Simulation summary

We ran DFT-PBE on CN5Ti6 (#12) and found that its density of electronic states g(E) within roughly 0.4 eV on either side of the Fermi level is 0.364 states/eV per atom.
We ran DFT-PBE on CTi2 (#227) and found that its density of electronic states g(E) within roughly 0.4 eV on either side of the Fermi level is 0.528 states/eV per atom.